Calculated properties

formula  space group  case  functional  remark  result
GaMnPd14  P4/mmm  cadmium dopant on a palladium site (site 2 of 5), 1 out of 28  HSE06 hybrid DFT  doubtful  net spin magnetic moment per cell 15.07 μ_B
NbPtS8Sn2  P2/m  -  DFT-LDA  -  DOS within ~0.4 eV of E_F 0.295 states/eV per atom
Al8CaCu4  C2/m  -  DFT-LDA  -  DOS within ~0.4 eV of E_F 0.243 states/eV per atom
CrAs2  Pnn2  neutral O interstitial, 36-atom cell  SCAN+rVV10  doubtful  net spin magnetic moment per cell 0.133 μ_B; largest atomic spin magnetic moment 2.687 μ_B